First-principles data

SnZnS2, In substituting for Sn in a sheet, 25% In; DFT-PBE (remark: doubtful: the moment doesn't fit the electron count, so bands are partly filled on this k-mesh); net spin magnetization integrated over the cell 0.875 Bohr magnetons; maximum local spin moment 0.175 Bohr magnetons
Cd1 Mg3 O6 Zn2 [P3m1], N-for-O substitution (site 2 of 6), 4.17% N substitution; DFT-PBE; net spin magnetization integrated over the cell 0.995 Bohr magnetons; maximum local spin moment 0.369 Bohr magnetons
Hf1 S1 Se1 [Cm], Sb-for-Se substitution (site 1 of 2), 11.1% Sb substitution; r²SCAN+rVV10 (remark: doubtful: the moment doesn't fit the electron count, so bands are partly filled on this k-mesh); net spin magnetization integrated over the cell 0.832 Bohr magnetons; maximum local spin moment 0.189 Bohr magnetons
ordered In0.25Al0.75N [P3m1], Ti-for-In substitution, site fraction 1/4; hybrid DFT (HSE06) (remark: doubtful); net spin magnetization integrated over the cell 0.500 Bohr magnetons; maximum local spin moment 0.204 Bohr magnetons
Mo2 S2 Se1 Te1 [P3m1], neutral S-site vacancy (site 2 of 2), 24-atom host supercell; PBE+D3(BJ) (remark: doubtful); net spin magnetization integrated over the cell 0.140 Bohr magnetons; maximum local spin moment 0.044 Bohr magnetons
ordered Hf0.5Ti0.5O2 [Pmc2_1], Sc-for-Ti substitution, site fraction 1/4; vdW-DF; net spin magnetization integrated over the cell 1 Bohr magnetons; maximum local spin moment 0.197 Bohr magnetons
GaNbO4 (gallium orthoniobate) [Pmc2_1], neutral Ga-site vacancy, 24-atom host supercell; DFT-PBEsol; net spin magnetization integrated over the cell 0.999 Bohr magnetons; maximum local spin moment 0.508 Bohr magnetons
Al1 Ga2 P2 Sb1 [P3m1], neutral Sb-site vacancy, 24-atom host supercell; DFT-PBEsol (remark: doubtful); net spin magnetization integrated over the cell 0.345 Bohr magnetons; maximum local spin moment 0.040 Bohr magnetons
Al4TeSeS2 [P3m1], neutral Al vacancy (site 4 of 4), 32-atom cell; hybrid DFT (HSE06) (remark: doubtful); net spin magnetization integrated over the cell 0.000 Bohr magnetons; maximum local spin moment 0.000 Bohr magnetons
M'-yttrium orthotantalate, neutral Y-on-Ta antisite, 24-atom host supercell; DFT-PBEsol; net spin magnetization integrated over the cell 2 Bohr magnetons; maximum local spin moment 0.459 Bohr magnetons
triclinic Mn4Al11, Zn-for-Al substitution (site 3 of 6), site fraction 1/22; DFT-PBEsol; net spin magnetization integrated over the cell 3 Bohr magnetons; maximum local spin moment 1.279 Bohr magnetons
C1 Ga2 S1 [P3m1], neutral Ga-site vacancy (4-fold site), biaxial ε∥ = +2%, (0001) plane in the ordered lattice's basis, cell size 36 atoms; DFT-PBE (remark: doubtful: the moment doesn't fit the electron count, so bands are partly filled on this k-mesh); net spin magnetization integrated over the cell 2 Bohr magnetons; maximum local spin moment 0.319 Bohr magnetons
Sc4SSe3Te2, As substituting for Te in a sheet, 1 in 4; DFT (r2SCAN) (remark: doubtful); net spin magnetization integrated over the cell 0.256 Bohr magnetons; maximum local spin moment 0.033 Bohr magnetons
ordered Ta0.5Nb0.5N [P-6m2], Bi-for-Nb substitution (site 1 of 2), site fraction 1/12; DFT (LDA) (remark: doubtful); net spin magnetization integrated over the cell 0.000 Bohr magnetons
Cd3 S2 Se1 [P3m1], neutral Cd-site vacancy (next to 1 S and 3 Se), 24-atom host supercell; DFT-PBE (remark: doubtful: the moment doesn't fit the electron count, so bands are partly filled on this k-mesh); net spin magnetization integrated over the cell 0.775 Bohr magnetons; maximum local spin moment 0.107 Bohr magnetons
Al6 As2 Ge1 In1 P6 [P1], pair in the middle configuration; DFT-PBE (remark: doubtful); net spin magnetization integrated over the cell 0.317 Bohr magnetons; maximum local spin moment 0.023 Bohr magnetons